Ga on diamond(110) was studied in r²SCAN with HSE06 band edges (remark: this method failed its lab check), where its electron barrier equals 4.19 eV and its hole barrier equals 1.11 eV. Within r2SCAN, amorphous Si2Ta2O9 on monolayer MoS2 (remark: a learned potential made the glass; this method failed its lab check) is found to have an insulator density of 4.570 g/cm³ and an insulator's optical permittivity of 2.940. Within r²SCAN+rVV10 with HSE06 band edges, Mo(110)/SiO2(110) (rutile structure) is found to have an electron barrier of 4.03 eV. When Mo on SiO2 (amorphous) is measured, the Schottky barrier for electrons is 3.4 eV (film, 300 K, photoelectric threshold, metal into oxide, internal photoemission). Within r²SCAN+rVV10 with HSE06 band edges, trigonal CaCd2As2(0001)/hexagonal Li3As(0001) is found to have a valence offset (film less substrate) of 1.11 eV and a conduction offset (film less substrate) of 0.93 eV. Within r²SCAN+rVV10 with HSE06 band edges, ZrS3 on Cu2WS4 (remark: this method failed a lab check: barrier for holes) is found to have a hole barrier from the lower sheet into the upper of 0.272 eV. Within r²SCAN+rVV10, hexagonal WN(10-10)/tetragonal TaNi2(112) is found to have a work of separation of 3.16 J/m², a shortest distance across of 1.90 Å and a contact potential of 1.17 eV. Within r²SCAN+rVV10, W(110)/LiGaO2(100) (β-NaFeO2 structure) is found to have a spacing of 2.03 Å. tetragonal CdGeAs2(110)/tetragonal AgAlSe2(110), lattice match 3 was studied in r²SCAN+rVV10 (remark: this method missed its lab check), where its valence offset (film less substrate) equals 0.88 eV and its conduction offset (film less substrate) equals -0.77 eV.